First-principles data

r2SCAN+SOC predicts that VPd5 (Cmmm) has a magnetocrystalline anisotropy energy per unit volume of 0.031 MJ/m³ and an anisotropy energy E_ani of 0.017 meV per magnetic atom.
r2SCAN with HSE06 band edges predicts that a S antisite on the N site (S_{N}) in monoclinic La₃ONS₂ (C2/m) (remark: further charges may be stable) has a (+1/0) level relative to the valence band maximum of 2.88 eV and a (+1/0) level's depth below the conduction band minimum of 0.04 eV.
As measured, SiC (hexagonal, P63mc) has a refractive index of 2.65 (at 589 nm, in the basal plane, 298 K). As measured, SiC (moissanite, P63mc) has a refractive index of 2.654 (single crystal, at 755 nm, along c). r2SCAN meta-GGA gives 57R-SiC (R3m) an ordinary refractive index of 2.562 and a refractive index n_c (E ∥ c) of 2.599.
r2SCAN+rVV10 predicts that monoclinic NpSe₂I₂ (C2/m) has an energy above the convex hull of 32 meV atom⁻¹.
r2SCAN+rVV10 predicts that monoclinic Li₂Sn(OH)₆·2H₂O (P2₁/c) (temp. 300 K) has a median velocity of phonons carrying heat along the worst-conducting direction of 1.8 km s⁻¹.
r2SCAN meta-GGA predicts that a neutral vacancy on the Si sublattice (V_{Si}) in tetragonal Fe₅SiB₂ (I4/mcm) (in the silicon-rich limit) (remark: ends as B on Si's site beside a vacancy of B) has a change in total magnetization of 1.5 μ_B.
r2SCAN+U predicts that CaCoO(AsO4) (P212121) has a principal component of the electric field gradient at the calcium site of -2.81 ×10²¹ V/m², an asymmetry parameter of the electric field gradient at Ca of 0.42, a Ca quadrupolar coupling constant C_Q (absolute value) of 2.77 MHz, a Ca NQR frequency ν_NQR (highest line) of 0.583 MHz, a principal component of the electric field gradient at the cobalt site of 2.74 ×10²¹ V/m² and an asymmetry parameter of the electric field gradient at Co of 0.41.
r2SCAN meta-GGA gives La4NiAg (P21/m) a principal component of the electric field gradient at the nickel site of 6.42 ×10²¹ V/m², an asymmetry parameter of the electric field gradient at Ni of 0.20, a Ni quadrupolar coupling constant C_Q (absolute value) of 25.1 MHz, a Ni NQR frequency ν_NQR (highest line) of 12.7 MHz, a principal component of the electric field gradient at the silver site of 8.76 ×10²¹ V/m² and an asymmetry parameter of the electric field gradient at Ag of 0.43.